DFT results

| Compound | Space group | Method | Remark | Electron band mass [mₑ] |
|---|---|---|---|---|
| LiAuH2 | R-3m | DFT (PBEsol) | - | 0.08 |
| Li2NaNbSe4 | I-42m | DFT (PBEsol) | - | 1.00 |
| tetragonal Cs<sub>2</sub>Ca<sub>2</sub>SbBi | No. 99 | PBEsol+D3(BJ) | - | 0.20 |
| tetragonal ordered In<sub>0.4</sub>Ga<sub>0.2</sub>Al<sub>0.4</sub>P | No. 119 | r²SCAN+D3(BJ) | doubtful | 0.33 |
| trigonal CaSn<sub>2</sub>S<sub>3</sub> | No. 164 | DFT (PBEsol) | - | 0.19 |
| trigonal TeP<sub>2</sub>O<sub>6</sub>F<sub>2</sub> | No. 147 | rVV10 | - | 1.11 |
| BaMgBiH | P3m1 | r²SCAN-L | - | 0.26 |
| InAsO4 | Cmcm | DFT (PBEsol) | - | 0.28 |